First-principles data

Within RPBE//r²SCAN+rVV10, the etch step (*Si)Si(OH)3 + H2O2(g) → *Si(OH) + Si(OH)4(g) (H2O2 breaking the last Si-Si back bond; once the site has reacted with 2 H2O) on Si(110) surface with each topmost Si atom bonded to one H atom (periodic slab with a lateral area of 1.25 nm²) (remark: r2SCAN+rVV10 missed its lab check on barriers; a lower path may exist) is found to have an activation energy from the adsorbed state of 1.38 eV and a transition-state energy relative to the separated reactants of 1.22 eV.
The reaction Al-N-H* + Ti(NMe2)4 → Al-N-Ti(NMe2)3* + HNMe2 (next cycle's ligand exchange; following N-H* + AlMe3 → N-AlMe2* + CH4 and then N-AlMe2* + NH3 → N-AlMe(NH2)* + CH4 and then N-AlMe(NH2)* + NH3 → N-Al(NH2)2* + CH4; the grafted Al is bonded to one N and two NH2 of the surface) on β-Si3N4(0001) with 6.0 NH2 and 6.0 NH per nm² (1.50 nm² cell) was studied in HSE06-D3(BJ)//r²SCAN+rVV10 (remark: r2SCAN+rVV10 missed its lab check on barriers), where its activation energy from the adsorbed state equals 0.68 eV, its transition-state energy relative to the separated reactants equals -0.18 eV, its reverse energy barrier from the product state before desorption equals 0.69 eV and its overall barrier for reaction and desorption, taken as the largest uphill energy difference from any earlier to any later state equals 0.68 eV.
The etch step (*CH2)SiF2(CH3) + HF(g) + NH3(g) → *CH3 + NH3(g) + SiF3(CH3)(g) (HF breaking the last Si-C back bond, with NH3 as the proton's relay) on (101) surface of α-cristobalite SiO2 with a single-silanol density of 4.9 nm⁻² (periodic slab with a lateral area of 1.63 nm²) was studied in rev-vdW-DF2//r²SCAN+rVV10 (remark: r2SCAN+rVV10 missed its lab check on barriers; a higher saddle may lie on the way; a proton is already shared or passed in the adsorbed state; the saddle covers only a later part of the step), where its activation energy from the adsorbed state equals 1.71 eV.
The etch step *NH + HI(g) → I (on 1 Al) + *NH-H (HI splitting its H-I bond) on AlN(10-10), with one F on each top Al and one H on each top N (0.93 nm² cell) was studied in RPBE//r²SCAN+rVV10 (remark: not checked against measurements), where its activation energy from the adsorbed state equals 2.69 eV, its transition-state energy relative to the separated reactants equals 2.75 eV, its energy barrier for the reverse reaction equals 0.14 eV and its overall reaction barrier, taken as the greatest climb from any state to one after it equals 2.75 eV.